First-principles data

| crystal | symmetry | case | theory | remark | net spin on the atom (in its Voronoi cell) [electrons] |
|---|---|---|---|---|---|
| beta-Si3N4 | - | C_N-Vac_N associate, charge -1, spin 1/2, on the N site with 3 Si at a mean 1.73 Å and the N site with 3 Si at a mean 1.74 Å, about Cs symmetry, nucleus: Si with 2 N at 1.77 Å and 1 C at 1.78 Å, 3.0 Å from the atom with the most spin | r2SCAN on HSE06 geometries | - | 0.128 |
| HfO2 | Pca2_1 | F_O, charge 0, spin 1/2, on the O site with 3 Hf at a mean 2.10 Å, about C1 symmetry, nucleus: F with 3 Hf at 2.19 to 2.28 Å and 1 O at 2.49 Å, part of the defect, 2.19 Å from the atom with the most spin | r2SCAN on HSE06 geometries | this charge is never the stable one; the electron may be partly the host's own | 0.008 |
| diamond cubic Si | Fd-3m | Mg on Si's site, charge -1, spin 1/2, about C3v symmetry, nucleus: Si with 4 Si at 2.35 to 2.36 Å, 5.77 Å from the atom with the most spin, mean of 3 alike | DD-PBE0 on HSE06 geometries | - | 0.015 |
| α-quartz SiO2 | - | C_O, charge +1, spin 1/2, about C1 symmetry, nucleus: Si with 3 O at 1.61 to 1.64 Å and 1 C at 1.85 Å, 1.85 Å from the atom with the most spin | PBEsol on HSE06 geometries | this charge is never the stable one | 0.029 |